Relaxed structures from a DFT study of C on N's site next to Mg on Al's site in AlN (P63mc)

They can include metastable forms, forms that only their symmetry keeps from distorting, and reference structures, such as a clean host or a free molecule. Many lattices were held, and may come from another functional. Learned potentials proposed many of the starting structures, and made any amorphous part.

A supercell with the defect (79 Al, 1 C, 1 Mg and 79 N atoms, charge +1, net moment 1 μB), relaxed in HSE06:
160
Lattice="-12.4285 0 0 6.2142 -5.3817 9.9579 -1.5536 13.4542 0" pbc="T T T"
Al -6.213 1.797 0.016
Al -3.106 1.796 0.011
Al -4.651 4.492 0.009
Al -1.547 4.484 0.001
Al -3.086 7.186 0.006
Al -10.874 9.863 0.007
Al -4.655 9.865 0.013
Al -1.55 9.855 0.014
Al -12.438 12.549 0.003
Al -9.328 12.553 0.016
Al -6.222 12.562 0.017
N -10.835 4.366 1.781
N -9.202 7.194 1.813
N -10.877 -0.913 1.9
N -7.768 -0.913 1.918
N -4.655 -0.895 1.918
N -1.545 -0.918 1.895
N -9.306 1.759 1.9
N -6.208 1.788 1.919
N -3.103 1.793 1.915
N 0.001 1.782 1.888
N -7.749 4.47 1.873
N -4.648 4.489 1.914
N -1.533 4.502 1.902
N -6.155 7.184 1.867
N -3.024 7.164 1.91
N -10.89 9.832 1.895
N -1.503 9.802 1.92
N -7.745 9.867 1.88
N -4.634 9.852 1.909
Al -10.651 6.142 2.111
Al -9.283 3.545 2.448
Al -10.876 0.882 2.476
Al -7.754 0.881 2.501
Al -4.657 0.896 2.505
Al -1.549 0.881 2.475
Al -6.201 3.58 2.499
Al -3.097 3.586 2.49
Al 0.006 3.571 2.45
Al -7.685 6.267 2.468
Al -4.627 6.287 2.491
Al -9.303 8.988 2.482
Al -6.202 8.967 2.487
Al -3.085 8.958 2.516
Al -10.88 11.647 2.494
Al -1.546 11.64 2.487
Al -7.76 11.652 2.493
Al -4.654 11.652 2.487
Al -1.55 6.231 2.633
Al 0.047 8.974 2.641
N 0.254 6.992 2.655
C 1.059 6.451 3.911
N -9.353 3.625 4.347
N -7.706 6.229 4.319
N -9.36 9.112 4.331
N -9.346 -1.758 4.388
N -6.212 -1.774 4.393
N -3.11 -1.792 4.39
N -0.018 -1.763 4.386
N -7.767 0.918 4.421
N -4.665 0.902 4.428
N -1.559 0.906 4.379
N 1.544 0.916 4.374
N -6.216 3.566 4.418
N -3.117 3.593 4.39
N -0.042 3.598 4.351
N -4.685 6.293 4.385
N -6.233 8.972 4.384
N -3.122 8.982 4.412
N -1.684 6.281 4.498
N -0.055 9.078 4.501
Al -7.775 4.505 4.945
Al 1.494 4.47 4.893
Mg -9.362 7.207 4.915
Al -7.78 -0.9 4.959
Al -4.661 -0.907 4.968
Al -1.565 -0.883 4.966
Al 1.539 -0.876 4.976
Al -9.343 1.817 4.952
Al -6.211 1.792 5.007
Al -3.101 1.805 4.962
Al -0.008 1.798 4.956
Al -4.666 4.504 4.961
Al -1.587 4.491 5.011
Al -6.249 7.17 4.97
Al -3.194 7.2 5.034
Al -7.795 9.874 4.964
Al -4.686 9.867 4.976
Al -1.609 9.934 5.029
Al 1.549 9.916 5.016
Al -0.216 7.304 5.089
N 3.088 1.825 6.85
N -7.79 4.501 6.848
N 1.535 4.54 6.792
N -6.231 -3.597 6.871
N -3.12 -3.6 6.874
N -0.028 -3.565 6.919
N 3.097 -3.571 6.911
N -7.782 -0.905 6.859
N -4.656 -0.92 6.877
N -1.551 -0.888 6.866
N 1.55 -0.88 6.881
N -3.084 1.806 6.87
N 0.012 1.818 6.854
N -4.655 4.508 6.861
N -1.558 4.493 6.894
N -6.239 7.171 6.879
N -3.139 7.192 6.921
N -0.042 7.202 6.936
N -6.202 1.791 7.026
N 3.062 7.174 6.96
Al -6.233 -1.812 7.44
Al -3.086 -1.816 7.441
Al -7.843 0.866 7.404
Al -4.576 0.852 7.409
Al -1.522 0.902 7.439
Al 0.002 3.61 7.448
Al 3.089 3.622 7.439
Al -6.223 3.68 7.406
Al 0.001 -1.776 7.481
Al 3.095 -1.789 7.482
Al 1.551 0.911 7.46
Al -3.11 3.607 7.456
Al -7.809 6.297 7.467
Al -4.686 6.296 7.486
Al -1.588 6.287 7.499
Al 1.528 6.307 7.496
Al -6.232 8.965 7.46
Al -3.123 8.979 7.497
Al -0.015 9.003 7.502
Al 3.089 8.96 7.477
N -6.23 -1.805 9.338
N -3.073 -1.82 9.331
N -1.509 0.892 9.33
N 4.653 0.885 9.329
Al -6.197 1.788 9.306
N -6.209 3.606 9.33
N -3.104 3.606 9.347
N 0.017 3.595 9.344
N -4.663 -4.491 9.366
N -1.549 -4.49 9.39
N 1.553 -4.477 9.395
N 4.653 -4.485 9.385
N 0.019 -1.79 9.376
N 3.114 -1.784 9.384
N -4.608 0.873 9.381
N 1.585 0.903 9.362
N 3.11 3.591 9.351
N -7.768 6.258 9.381
N -4.668 6.271 9.383
N -1.562 6.284 9.387
N 1.532 6.267 9.391
Al -6.221 -3.604 9.946
Al -4.646 -0.981 9.861
Al -1.534 -0.903 9.935
Al -3.023 1.826 9.887
Al 0.035 1.802 9.937
Al -1.537 4.493 9.948
Al 3.101 7.166 9.944
Al -3.102 -3.609 9.954

A supercell with the defect (79 Al, 1 C, 1 Mg and 79 N atoms, charge +1, net moment 3 μB), relaxed in HSE06:
160
Lattice="-12.4285 0 0 6.2142 -5.3817 9.9579 -1.5536 13.4542 0" pbc="T T T"
Al -12.428 1.784 0.001
Al -6.217 1.796 0.008
Al -3.109 1.798 0.013
Al -6.208 7.173 0.001
Al -3.113 7.173 0.001
Al -7.765 9.872 0.01
Al -1.557 9.872 0.009
Al -12.427 12.561 0.006
Al -9.321 12.561 0.007
Al -6.215 12.566 0.021
Al -3.109 12.564 0.019
N -10.874 -0.9 1.903
N -7.766 -0.902 1.904
N -4.662 -0.893 1.913
N -1.555 -0.897 1.91
N -9.318 1.778 1.885
N -6.215 1.793 1.906
N -3.107 1.794 1.908
N -0.002 1.779 1.889
N -10.875 4.451 1.888
N -7.759 4.488 1.882
N -4.661 4.483 1.897
N -1.562 4.488 1.883
N -9.296 7.189 1.872
N -6.212 7.173 1.902
N -3.109 7.174 1.903
N -0.026 7.189 1.872
N -10.875 9.863 1.902
N -7.767 9.87 1.909
N -4.661 9.868 1.898
N -1.553 9.871 1.907
Al -10.875 6.274 2.129
Al -10.874 0.898 2.489
Al -7.765 0.893 2.495
Al -4.661 0.901 2.501
Al -1.556 0.896 2.498
Al -9.29 3.565 2.487
Al -6.211 3.586 2.493
Al -3.111 3.587 2.494
Al -0.03 3.566 2.488
Al -7.753 6.266 2.472
Al -4.661 6.272 2.48
Al -1.569 6.267 2.473
Al -9.318 8.984 2.477
Al -6.209 8.97 2.48
Al -3.112 8.972 2.48
Al -0.004 8.985 2.477
Al -10.875 11.666 2.49
Al -7.765 11.667 2.494
Al -4.662 11.66 2.492
Al -1.554 11.669 2.491
N -9.198 3.522 4.338
N -0.123 3.523 4.339
C 1.553 6.431 4.279
N -9.322 -1.795 4.391
N -6.207 -1.788 4.395
N -3.112 -1.8 4.395
N -0.001 -1.782 4.39
N -7.75 0.874 4.394
N -4.66 0.897 4.401
N -1.573 0.878 4.397
N 1.554 0.902 4.389
N -6.194 3.586 4.395
N -3.128 3.588 4.395
N -7.75 6.273 4.381
N -4.66 6.272 4.383
N -1.572 6.274 4.381
N -9.311 8.994 4.384
N -6.214 8.964 4.388
N -3.106 8.969 4.388
N -0.011 8.995 4.383
Al -7.765 -0.903 4.981
Al -4.656 -0.89 4.985
Al -1.563 -0.901 4.98
Al 1.554 -0.887 4.979
Al -9.297 1.779 4.97
Al -6.211 1.791 4.983
Al -3.111 1.794 4.984
Al -0.024 1.779 4.971
Mg 1.554 4.311 5.023
Al -7.752 4.458 4.981
Al -4.661 4.479 4.984
Al -1.57 4.459 4.982
Al -6.185 7.178 4.98
Al -3.137 7.181 4.98
Al -7.74 9.895 4.98
Al -4.662 9.867 4.977
Al -1.579 9.901 4.98
Al 1.552 9.882 4.988
Al -9.128 7.289 5.055
Al -0.196 7.291 5.056
N -6.215 -3.593 6.875
N -3.106 -3.595 6.875
N 0.002 -3.589 6.875
N 3.106 -3.588 6.88
N -7.769 -0.902 6.88
N -4.66 -0.897 6.893
N -1.553 -0.902 6.879
N 1.553 -0.895 6.877
N -6.211 1.793 6.896
N -3.11 1.794 6.897
N 0 1.799 6.878
N 3.107 1.799 6.877
N -7.766 4.487 6.883
N -4.66 4.49 6.884
N -1.555 4.488 6.884
N -9.318 7.183 6.891
N -6.216 7.173 6.875
N -3.104 7.174 6.876
N -0.004 7.184 6.892
N 1.554 4.497 7.017
Al -6.218 -1.795 7.463
Al -3.101 -1.801 7.461
Al 0.003 -1.79 7.468
Al 3.103 -1.787 7.469
Al -7.776 0.895 7.457
Al -4.66 0.895 7.476
Al -1.545 0.895 7.457
Al 1.554 0.903 7.463
Al -6.213 3.594 7.463
Al -3.108 3.594 7.464
Al -0.002 3.589 7.494
Al 3.11 3.589 7.493
Al -7.754 6.265 7.49
Al -4.66 6.279 7.474
Al -1.567 6.265 7.491
Al 1.553 6.273 7.505
Al -6.212 8.968 7.469
Al -3.106 8.97 7.471
Al 0.001 8.993 7.494
Al 3.104 8.992 7.491
N -4.661 -4.487 9.362
N -1.548 -4.488 9.365
N 1.553 -4.48 9.378
N 4.656 -4.483 9.374
N -6.222 -1.804 9.361
N -3.099 -1.805 9.36
N 0.003 -1.798 9.364
N 3.104 -1.797 9.365
N -4.661 0.894 9.42
N -1.544 0.892 9.358
N 1.554 0.896 9.367
N 4.65 0.892 9.358
N -6.215 3.602 9.366
N -3.106 3.602 9.367
N -0.012 3.583 9.394
N 3.119 3.584 9.393
N -7.771 6.284 9.378
N -4.66 6.284 9.371
N -1.55 6.283 9.379
N 1.552 6.301 9.393
Al -4.66 -0.942 9.919
Al -1.546 -0.902 9.946
Al 4.653 -0.901 9.947
Al -6.248 1.811 9.905
Al -3.073 1.811 9.905
Al 1.553 4.488 9.944
Al -3.103 -3.601 9.953
Al 1.553 -0.898 9.955
Al -4.661 4.492 9.955
